- the gas-phase reaction BH2(OEt) → BH3 + MeCHO: transition-state theory on ωB97M-V//PBE0-D3(BJ) (remark: not checked against measurements; the saddle lies below the separated products) log10[k∞(200 °C)/s⁻¹] -9.1, log10[k∞(300 °C)/s⁻¹] -5.2, log10[k∞(400 °C)/s⁻¹] -2.4
- the gas-phase reaction BiH2(NMe2) → BiH + HNMe2: transition-state theory on CCSD(T)//PBE0-D3(BJ) (remark: not checked against measurements; the products need a change of spin) log10[k∞(200 °C)/s⁻¹] -1.6, log10[k∞(300 °C)/s⁻¹] 1.0, log10[k∞(400 °C)/s⁻¹] 2.8
- gas-phase reaction BiH2(OiPr) → BiH2(OH) + propene: transition-state theory on ωB97M(2)//PBE0-D3(BJ) (remark: not checked against measurements) log10[k∞(200 °C)/s⁻¹] -14.2, log10[k∞(300 °C)/s⁻¹] -9.3, log10[k∞(400 °C)/s⁻¹] -5.8
- gas-phase reaction ZnMeEt → ZnHMe + C2H4: transition-state theory on PBE0-D3(BJ) (remark: not checked against measurements) log10[k∞(200 °C)/s⁻¹] -8.2, log10[k∞(300 °C)/s⁻¹] -4.5, log10[k∞(400 °C)/s⁻¹] -1.8
- gas-phase reaction InMe2(NiPr2) → InHMe2 + iPrN=CMe2: transition-state theory on r2SCAN-D4//PBE0-D3(BJ) (remark: not checked against measurements) log10[k∞(200 °C)/s⁻¹] 1.2, log10[k∞(300 °C)/s⁻¹] 3.3, log10[k∞(400 °C)/s⁻¹] 4.8
- gas-phase reaction SiF3(O2CH) → SiHF3 + CO2: transition-state theory on ωB97M(2)//PBE0-D3(BJ) (remark: not checked against measurements) log10[k∞(200 °C)/s⁻¹] -13.4, log10[k∞(300 °C)/s⁻¹] -8.8, log10[k∞(400 °C)/s⁻¹] -5.5
- the gas-phase reaction BH2(vinyl) → BH + C2H4: transition-state theory on ωB97M-V//PBE0-D3(BJ) (remark: not checked against measurements; the saddle lies below the separated products) log10[k∞(200 °C)/s⁻¹] -24.8, log10[k∞(300 °C)/s⁻¹] -17.6, log10[k∞(400 °C)/s⁻¹] -12.5
- gas-phase reaction TaF4(NiPr2) → TaF4(NHiPr) + propene: transition-state theory on PBE0-D3(BJ) (remark: not checked against measurements) log10[k∞(200 °C)/s⁻¹] -12.8, log10[k∞(300 °C)/s⁻¹] -8.2, log10[k∞(400 °C)/s⁻¹] -4.8
- gas-phase reaction SiCl3(NiPr2) → SiCl3(NHiPr) + propene: transition-state theory on r2SCAN-D4//PBE0-D3(BJ) (remark: not checked against measurements) log10[k∞(200 °C)/s⁻¹] -14.0, log10[k∞(300 °C)/s⁻¹] -9.1, log10[k∞(400 °C)/s⁻¹] -5.7
- gas-phase reaction La(OMe)3 → LaH(OMe)2 + HCHO: transition-state theory on ωB97M-V//PBE0-D3(BJ) (remark: not checked against measurements; the saddle lies below the separated products; a lower saddle may have been missed) log10[k∞(200 °C)/s⁻¹] -11.3, log10[k∞(300 °C)/s⁻¹] -6.1, log10[k∞(400 °C)/s⁻¹] -2.4
- the gas-phase reaction W(NEtMe)5 → W(NHMe)(NEtMe)4 + C2H4: transition-state theory on PBE0-D3(BJ) (remark: not checked against measurements) log10[k∞(200 °C)/s⁻¹] -12.3, log10[k∞(300 °C)/s⁻¹] -7.8, log10[k∞(400 °C)/s⁻¹] -4.7
- the gas-phase reaction PtHMe(cod) → Pt(cod) + CH4, cod: 1,5-cyclooctadiene: transition-state theory on ωB97M-V//PBE0-D3(BJ) (remark: not checked against measurements; the saddle lies below the separated products) log10[k∞(200 °C)/s⁻¹] -0.8, log10[k∞(300 °C)/s⁻¹] 2.3, log10[k∞(400 °C)/s⁻¹] 4.5
- gas-phase reaction Hf(iPr)(NMe2)3 → HfH(NMe2)3 + propene: transition-state theory on ωB97M-V//PBE0-D3(BJ) (remark: not checked against measurements) log10[k∞(200 °C)/s⁻¹] -2.7, log10[k∞(300 °C)/s⁻¹] 0.0, log10[k∞(400 °C)/s⁻¹] 1.9
- gas-phase reaction SnH3(OSiMe3) → SnH2 + SiMe3(OH): transition-state theory on PBE0-D3(BJ) (remark: not checked against measurements) log10[k∞(200 °C)/s⁻¹] -8.9, log10[k∞(300 °C)/s⁻¹] -5.0, log10[k∞(400 °C)/s⁻¹] -2.3
- the gas-phase reaction Si(nBu)Cl3 → SiHCl3 + C4H8, C4H8: 1-butene: transition-state theory on ωB97M(2)//PBE0-D3(BJ) (remark: not checked against measurements) log10[k∞(200 °C)/s⁻¹] -22.8, log10[k∞(300 °C)/s⁻¹] -16.5, log10[k∞(400 °C)/s⁻¹] -12.1
- gas-phase reaction Sn(tBu)Cl3 → SnHCl3 + Me2C=CH2: transition-state theory on ωB97M(2)//PBE0-D3(BJ) (remark: not checked against measurements) log10[k∞(200 °C)/s⁻¹] -22.5, log10[k∞(300 °C)/s⁻¹] -16.2, log10[k∞(400 °C)/s⁻¹] -11.8
- gas-phase reaction Zn(NEt2)2 → Zn(NHEt)(NEt2) + C2H4: transition-state theory on ωB97M(2)//PBE0-D3(BJ) (remark: not checked against measurements) log10[k∞(200 °C)/s⁻¹] -15.9, log10[k∞(300 °C)/s⁻¹] -10.6, log10[k∞(400 °C)/s⁻¹] -6.9
- gas-phase reaction BMe2(NHiPr) → BMe2(NH2) + propene: transition-state theory on ωB97M(2)//PBE0-D3(BJ) (remark: not checked against measurements) log10[k∞(200 °C)/s⁻¹] -25.5, log10[k∞(300 °C)/s⁻¹] -18.6, log10[k∞(400 °C)/s⁻¹] -13.7
- the gas-phase reaction MoO(OtBu)4 → MoO(OH)(OtBu)3 + Me2C=CH2: transition-state theory on ωB97M(2)//PBE0-D3(BJ) (remark: not checked against measurements) log10[k∞(200 °C)/s⁻¹] -7.0, log10[k∞(300 °C)/s⁻¹] -3.3, log10[k∞(400 °C)/s⁻¹] -0.7
- gas-phase reaction P(OEt)3 → PH(OEt)2 + MeCHO: transition-state theory on ωB97M-V//PBE0-D3(BJ) (remark: not checked against measurements) log10[k∞(200 °C)/s⁻¹] -16.4, log10[k∞(300 °C)/s⁻¹] -11.2, log10[k∞(400 °C)/s⁻¹] -7.6
- gas-phase reaction ZnH(NEt2) → ZnH(NHEt) + C2H4: transition-state theory on ωB97M(2)//PBE0-D3(BJ) (remark: not checked against measurements) log10[k∞(200 °C)/s⁻¹] -16.8, log10[k∞(300 °C)/s⁻¹] -11.5, log10[k∞(400 °C)/s⁻¹] -7.7
- gas-phase reaction AlCl2(OtBu) → AlCl2(OH) + Me2C=CH2: transition-state theory on r2SCAN-D4//PBE0-D3(BJ) (remark: not checked against measurements) log10[k∞(200 °C)/s⁻¹] -9.6, log10[k∞(300 °C)/s⁻¹] -5.5, log10[k∞(400 °C)/s⁻¹] -2.6
- gas-phase reaction TiCp(OiPr)3 → TiCpH(OiPr)2 + Me2CO: transition-state theory on ωB97M(2)//PBE0-D3(BJ) (remark: not checked against measurements) log10[k∞(200 °C)/s⁻¹] -10.2, log10[k∞(300 °C)/s⁻¹] -6.1, log10[k∞(400 °C)/s⁻¹] -3.3
- gas-phase reaction Zr(NHiPr)(NMe2)3 → Zr(NH2)(NMe2)3 + propene: transition-state theory on PBE0-D3(BJ) (remark: not checked against measurements) log10[k∞(200 °C)/s⁻¹] -17.4, log10[k∞(300 °C)/s⁻¹] -12.1, log10[k∞(400 °C)/s⁻¹] -8.3
- gas-phase reaction PH2(iBu) → PH + isobutane: transition-state theory on ωB97M(2)//PBE0-D3(BJ) (remark: not checked against measurements; the program warned about an electronic state; the products need a change of spin) log10[k∞(200 °C)/s⁻¹] -15.0, log10[k∞(300 °C)/s⁻¹] -10.0, log10[k∞(400 °C)/s⁻¹] -6.5
- gas-phase reaction ZnMe(OEt) → ZnMe(OH) + C2H4: transition-state theory on ωB97M-V//PBE0-D3(BJ) (remark: not checked against measurements) log10[k∞(200 °C)/s⁻¹] -14.7, log10[k∞(300 °C)/s⁻¹] -9.8, log10[k∞(400 °C)/s⁻¹] -6.3
- gas-phase reaction GaH2(nPr) → GaH + C3H8: transition-state theory on PBE0-D3(BJ) (remark: not checked against measurements) log10[k∞(200 °C)/s⁻¹] -11.3, log10[k∞(300 °C)/s⁻¹] -7.0, log10[k∞(400 °C)/s⁻¹] -4.1
- gas-phase reaction ZnCl(OtBu) → ZnCl(OH) + Me2C=CH2: transition-state theory on ωB97M(2)//PBE0-D3(BJ) (remark: not checked against measurements) log10[k∞(200 °C)/s⁻¹] -13.3, log10[k∞(300 °C)/s⁻¹] -8.5, log10[k∞(400 °C)/s⁻¹] -5.1
- the gas-phase reaction Si(iBu)(NMe2)3 → SiH(NMe2)3 + Me2C=CH2: transition-state theory on PBE0-D3(BJ) (remark: not checked against measurements) log10[k∞(200 °C)/s⁻¹] -21.2, log10[k∞(300 °C)/s⁻¹] -15.2, log10[k∞(400 °C)/s⁻¹] -11.0
- the gas-phase reaction BiH2(hmds) → BiH + SiMe3(NHSiMe3), hmds: bis(trimethylsilyl)amido: transition-state theory on ωB97M-V//PBE0-D3(BJ) (remark: not checked against measurements; the products need a change of spin) log10[k∞(200 °C)/s⁻¹] -3.0, log10[k∞(300 °C)/s⁻¹] -0.2, log10[k∞(400 °C)/s⁻¹] 1.8
- gas-phase reaction In(OEt) → In(OH) + C2H4: transition-state theory on CCSD(T)//PBE0-D3(BJ) (remark: not checked against measurements) log10[k∞(200 °C)/s⁻¹] -15.0, log10[k∞(300 °C)/s⁻¹] -10.0, log10[k∞(400 °C)/s⁻¹] -6.4
- gas-phase reaction Zr(NMe2)3(OtBu) → Zr(NMe2)3(OH) + Me2C=CH2: transition-state theory on ωB97M-V//PBE0-D3(BJ) (remark: not checked against measurements) log10[k∞(200 °C)/s⁻¹] -15.1, log10[k∞(300 °C)/s⁻¹] -10.0, log10[k∞(400 °C)/s⁻¹] -6.4